{"compound": "RhPdCu6", "space_group": "P4/mmm", "method": "DFT (PBEsol)", "softest optical mode frequency at q = 0 (negative if unstable) [cm-1]": 111.6, "phonon-limited in-plane resistivity ρ_ab at room temperature [μΩ cm]": 7.580, "phonon-induced electrical resistivity in the c direction at room temperature [μΩ cm]": 6.875, "electron-phonon coupling constant λ": 0.198, "average distance an electron travels between collisions at room temperature [nm]": 14.15}
{"compound": "CrMoNi8", "space_group": "P4/m", "method": "r2SCAN meta-GGA", "softest optical mode frequency at q = 0 (negative if unstable) [cm-1]": 158.2}
{"compound": "V3CuN", "space_group": "Pm-3m", "system": "on the lattice of Co3CuN", "method": "HSE06 hybrid DFT", "softest optical mode frequency at q = 0 (negative if unstable) [cm-1]": 201.3}
{"compound": "AsCrF6", "space_group": "R-3", "method": "r2SCAN meta-GGA", "softest optical mode frequency at q = 0 (negative if unstable) [cm-1]": 113.1}